{"formula": "Fe2Ni5Ga", "sg": "Fmmm", "case": "(111) surface", "xc": "r2SCAN meta-GGA", "work function [eV]": 4.49}
{"formula": "MnFe₅Al₆", "sg": "#123", "case": "(110)-oriented surface", "xc": "r2SCAN meta-GGA", "work function [eV]": 4.51}
{"formula": "TbOsB2", "sg": "Pnma", "case": "(210) surface", "xc": "r2SCAN meta-GGA", "work function [eV]": 3.88}
{"formula": "MgZr₅Ru₆", "sg": "#71", "case": "(121)-oriented surface", "xc": "r2SCAN meta-GGA", "work function [eV]": 3.70}
{"formula": "LiTiGa₆", "sg": "#123", "case": "(001)-oriented surface", "xc": "r2SCAN meta-GGA", "work function [eV]": 3.87}
{"formula": "Sc₄TeS₂", "sg": "#166", "case": "(01-15)-oriented surface", "xc": "r2SCAN+rVV10", "work function [eV]": 3.24}
{"formula": "Fe₂Ni₉Sb", "sg": "#164", "case": "(01-11)-oriented surface", "xc": "r2SCAN meta-GGA", "work function [eV]": 4.45}
{"formula": "KCuMnSe3", "sg": "P21/m", "case": "(10-1) surface", "xc": "r2SCAN meta-GGA", "work function [eV]": 2.60}
{"formula": "ThCr2Si2-type SrPd₂Sb₂", "sg": "#139", "case": "(102)-oriented surface", "xc": "r2SCAN meta-GGA", "work function [eV]": 3.60}
{"formula": "Nb2VCo3", "sg": "P63/mmc", "case": "(11-20) surface", "xc": "r2SCAN meta-GGA", "work function [eV]": 4.41}
{"formula": "Ta3Sn", "sg": "Pm-3n", "case": "(100) surface", "xc": "r2SCAN meta-GGA", "work function [eV]": 4.03}
{"formula": "C49 hafnium disilicide", "sg": "#63", "case": "(021)-oriented surface", "xc": "r2SCAN meta-GGA", "work function [eV]": 4.82, "expt.": "HfSi2 (Cmcm): work function 4.51 eV (298 K)"}
{"formula": "AuCu3-type YbTl₃", "case": "(110)-oriented surface", "xc": "r2SCAN meta-GGA", "work function [eV]": 3.68}
{"formula": "Mn₃Pt₇", "sg": "#12", "case": "(001)-oriented surface", "xc": "r2SCAN meta-GGA", "work function [eV]": 4.76}
{"formula": "C15 HfMo₂", "case": "(211)-oriented surface", "xc": "r2SCAN meta-GGA", "work function [eV]": 3.89}
{"formula": "HoWC₂", "sg": "#62", "case": "(001)-oriented surface", "xc": "r2SCAN meta-GGA", "work function [eV]": 4.50}